We ran PBEsol ΔSCF on r²SCAN+rVV10 geometries on a surface Mg atom (bonded to 5 O; 1.1 Å below the adsorbate-free surface's top heavy atom; one of 3 alike) beside the adsorbed product of the step OH* + EtSH → SEt* + H2O on hydroxylated MgO(111), with 13.1 bridging OH per nm² (coverage 1.09 per nm²) (remark: its lab check passed, but had no case like this; the product may have lower forms) and found that its Mg 2p3/2 BE shift from the substrate signal is 0.18 eV.